Mn2Zr3O8 (manganese zirconium oxide) [P4332]; r²SCAN+U; largest local moment 4.07 μB; saturation magnetization 0.00 T; energy advantage of parallel spin alignment over the best alternative arrangement -7 meV per magnetic atom
Cu2TcF6 [P-31m]; r2SCAN meta-GGA; magnetic moment 0.0 Bohr magnetons per atom
intermetallic Cu2Zn [Fm-3m]; r2SCAN meta-GGA; enthalpy of formation -0.1 eV/atom
Th3IrO4H5 [P4/mmm]; r²SCAN+rVV10; volume 11 Å^3/atom